DFT results

hydroxylated α-Al2O3(0001), with 15.3 bridging OH per nm², band of the bend of CH bonded to two C (mixed with the bend of CH bonded to two C and Hf; the 7th highest in wavenumber of 7 such; one mode per cell) at the reacting site after the step O-H* + Hf(MeCp)2Me(OMe) → O-Hf(MeCp)2(OMe)* + CH4, 1.4 nm² cell by r2SCAN+rVV10 (remark: such values missed their lab check in r2SCAN+rVV10; the product may have lower forms) → harmonic wavenumber 753 cm-1
AlN(101̄0) surface with each top-layer Al capped by one NH₂ and each top-layer N by one H, band of the antisymmetric N-H stretch of weakly hydrogen-bonded NH2 bonded to Hf (one mode per cell) at the reacting site before the step N-H* + N-Hf(NH2)3* → (N)2Hf(NH2)2* + NH3 (earlier: HfCl4 binds at N-H and loses Cl as HCl, then NH3 replaces the grafted group's Cl with NH2, releasing HCl (three times)), cell covering 0.9 square nanometres by r2SCAN+rVV10 → harmonic wavenumber 3537 cm-1, harmonic wavenumber with D in place of H 2603 cm-1
wurtzite ZnO [P63mc], Ag on Zn's site next to S on O's site, charge 0, nearly C3v symmetry, local vibrational mode: the 3rd highest of 3, in a phonon gap by RPBE at r2SCAN's lattice (remark: its lab check passed, but had no case like this) → harmonic wavenumber 353 cm-1
low-cristobalite SiO₂(101) (single-silanol coverage: 4.9 nm⁻²), loss peak (mostly the O-H stretch of weakly hydrogen-bonded OH bonded to Si; the lower in wavenumber of 2 such) in the infrared difference spectrum (after less before, reacting groups only, field normal to the surface, 20 cm-1 line width) of the step O-H* + Si(nPr)Cl3 → O-Si(nPr)Cl2* + HCl, cell covering 1.6 square nanometres by r2SCAN+rVV10 (remark: such values missed their lab check in r2SCAN+rVV10; the product may have lower forms) → harmonic wavenumber 3697 cm-1
amorphous HfO₂ with a surface OH density of 6.7 nm⁻², band of the bend of OH bonded to two Hf (mixed with the antisymmetric Hf-O stretch of O bonded to two Hf; the 4th highest in wavenumber of 5 such; one mode per cell) at the reacting site before the step O-HfCl3* + H2O → O-HfCl2(OH)* + HCl (earlier: HfCl4 binds at O-H and loses Cl as HCl), cell covering 1.2 square nanometres by rev-vdW-DF2 (remark: such values missed their lab check in r2SCAN+rVV10; one small patch, and a learned potential made the glass) → harmonic wavenumber 800 cm-1
amorphous InGaZnO4 with 6.9 OH per nm², gain peak (mostly the O-H stretch of hydrogen-bonded OH bonded to Ga and In) in the infrared difference spectrum (after less before, reacting groups only, field normal to the surface, 20 cm-1 line width) of the step O-AlCl2* + H2O → O-AlCl(OH)* + HCl (earlier: AlCl3 monomer binds at O-H and loses Cl as HCl), 1.2 nm² cell by r2SCAN+rVV10 (remark: such values missed their lab check in r2SCAN+rVV10; one small patch, and a learned potential made the glass; noisy force constants; the product may have lower forms) → harmonic wavenumber 3247 cm-1
bare Ru(0001), band of the symmetric Ga-C stretch of CH3 bonded to Ga (one mode per cell) at the reacting site after the step GaMe3 → GaMe2* + Me*, 1.0 nm² cell by r2SCAN+rVV10 (remark: such values missed their lab check in r2SCAN+rVV10; the product may have lower forms) → harmonic wavenumber 510 cm-1, harmonic wavenumber with D in place of H 469 cm-1
zircon-type ZrSiO₄, Al-H pair (Al_Si–Hᵢ), charge 0, C1 symmetry, local vibrational mode: the highest of 4, mainly a stretch of O-H by HSE06 at r2SCAN's lattice (remark: rough, as the stretch pulls hard on its neighbours) → harmonic wavenumber 3459 cm-1
ordered Hf₀.₅Zr₀.₅O₂ [Pc], Al-C pair (Al_Hf–C_O), polar orthorhombic phase, Hf and Zr in alternate (001) planes, charge +3, at a 3-fold site of O, C1 symmetry, local vibrational mode: the 2nd highest of 3, an asymmetric O-C-O stretch by HSE06 at r2SCAN's lattice (remark: its lab check passed, but had no case like this) → harmonic wavenumber 1342 cm-1
wurtzite GaN [P63mc], Mn on Ga's site next to Si on Ga's site, charge 0, Cs symmetry, local vibrational mode: the 5th highest of 8, mostly of atoms other than the defect's Si, in a phonon gap by DFT (r2SCAN) (remark: its lab check passed, but had no case like this) → harmonic wavenumber 494 cm-1, harmonic wavenumber (¹⁵N in place of ¹⁴N at an N 1.74 Å from the defect's Si) 484 cm-1
pristine Cu(111) slab, band of the bend of CH bonded to two C and Cu (mixed with the bend of CH bonded to two C; the 2nd highest in wavenumber of 8 such; one mode per cell) at the reacting site after the step RuCp2 → Ru(C5H5)* + C5H5*, cell covering 0.9 square nanometres by rev-vdW-DF2 (remark: such values missed their lab check in r2SCAN+rVV10; the product may have lower forms) → harmonic wavenumber 1224 cm-1
ZnTe (zinc telluride), Al-H pair (Al_Zn–Hᵢ), charge 0, C3v symmetry, local vibrational mode: the 2nd highest of 3, a bend or wag of H across its bond to Al, 2-fold degenerate by PBEsol at r2SCAN's lattice → harmonic wavenumber (64-site cell, one k-point) 671 cm-1
hydroxylated (1̄11) surface of monoclinic ZrO₂ with 4.5 bridging OH groups per nm², loss peak (mostly the O-H stretch of OH bonded to Hf and two Zr) in the infrared difference spectrum (after less before, reacting groups only, field normal to the surface, 20 cm-1 line width) of the step O-HfCl3* + H2O → O-HfCl2(OH)* + HCl (earlier: HfCl4 binds at O-H and loses Cl as HCl), cell covering 1.3 square nanometres by r2SCAN+rVV10 (remark: such values missed their lab check in r2SCAN+rVV10; the product may have lower forms) → harmonic wavenumber 3717 cm-1
β-Si3N4(0001) with 6.0 NH2 and 6.0 NH per nm², band of the Si-N stretch of NH2 bonded to Hf and Si (the lower in wavenumber of 2 such; 2 modes per cell) at the reacting site before the step N-HfCl2(NH2)* + NH3 → N-HfCl(NH2)2* + HCl (earlier: HfCl4 binds at N-H and loses Cl as HCl, then NH3 replaces the grafted group's Cl with NH2, releasing HCl), 1.5 nm² cell by DFT (PBEsol) (remark: such values missed their lab check in r2SCAN+rVV10; less sure, as it couples to atoms that were held) → harmonic wavenumber (intensity-weighted mean) 758 cm-1
cubic scandia, Al-N pair (Al_Sc–N_O), charge +4, C1 symmetry, local vibrational mode: the 2nd highest of 6 found about its light atoms, an asymmetric O-N-O stretch by RPBE at r2SCAN's lattice (remark: its lab check passed, but had no case like this) → harmonic wavenumber 1025 cm-1
GaAs(110) surface with each top-layer Ga capped by one OH and each top-layer As by one H, band of the O-H stretch of weakly hydrogen-bonded OH bonded to Ga (one mode per cell) at the reacting site after the step O-H* + SiMe3(NMe2) → O-SiMe3* + HNMe2, cell covering 1.4 square nanometres by rev-vdW-DF2 (remark: the product may have lower forms) → harmonic wavenumber 3644 cm-1